Computed values

Mg3MnO4 (Pm-3m), +1% biaxial strain in the (001) plane by rigid-ion Morse (force field) => strain energy E$_s$ 1.794 meV atom⁻¹, direction-averaged in-plane stress σ$_{ip}$ (positive for tension) 2.839 GPa
Hf2Ni (I4/mcm) by PBEsol => formation energy from the elements -0.36 eV/atom
2H-MoTe2 (P63/mmc) by rev-vdW-DF2 => energy relative to the P21/m phase -13.94 meV atom⁻¹
tetragonal TiSiO$_4$ (P$\bar{4}$2$_1$m) by r2SCAN+D3(BJ)-ATM => formation energy from the elements -3.06 eV/atom